First-principles data

DD-r²SCANH run on Cd2AsN3 (Cmc2_1) finished: calculated smallest direct gap = 2.106 eV